Task: estimate the PET-MAD-S 1.6 (machine-learned potential) result for rhombohedral Al2PSb (R3m) (+1.6% biaxial strain in the (0001) plane).
Answer: energy relative to the unstrained structure 4.901 meV/atom and ⟨σ_∥⟩ (tension positive) 1.951 GPa

Q: What does SevenNet-0 (machine-learned potential) give for RuCoGeSi (Pmn21) (remark: without LO-TO splitting)?
A: The highest Γ-point phonon frequency is 340 cm^-1.